First-principles data

Li2AuAsO4 (P-42m, tetragonal) was studied in r2SCAN, where its conduction-band effective mass equals 0.38 m₀.

Within PW91, K2SnCl6 (Fm-3m) (-1.2% uniaxial strain along [110]) is found to have a conduction-band effective mass of 0.52 m₀.